r²SCAN+DMFT at 600 K with a fixed double counting gives hexagonal niobium vanadium nitride (NbVN2) (P6_3/mmc) (double counting: fixed, bands: r2scan, kelvin: 600) a magnetic ions' share of the states at the poorer edge of the gap by DMFT, taken as 0 if there is no gap or a wide band sets it of 0.00 %. r2SCAN meta-GGA gives tetragonal Cr2B a formation energy of -0.2 eV per atom.